Simulation summary

[r2SCAN+rVV10] pristine cobalt (0001) substrate, surface Co atom (bonded to 9 Co, and to C of the adsorbate; 0.1 Å above the adsorbate-free surface's top heavy atom; one of 2 alike) beside reacted CoCp2 (split into C10H8Co (on Co) and 2 × H (on Co)), adsorption density 1.19 nm⁻² (remark: other products may be lower): minimum Co–Co bond length = 2.43 Å, length of the longest cobalt–cobalt bond = 2.49 Å, distance from surface Co to the bonded C atom of the adsorbate = 1.95 Å